Simulation summary

compound; symmetry; system; theory; ground-state Bader charge of B [e]; change in B Bader charge relative to the perfect crystal [e]
BN; F-43m; S_{N}-H_{i} associate, charge 0, atom: B with 1 H at 1.14 Å, 3 N at 1.57 Å and 1 S at 2.00 Å, 1.1 Å from the defect; DFT (r2SCAN); 2.08; -0.11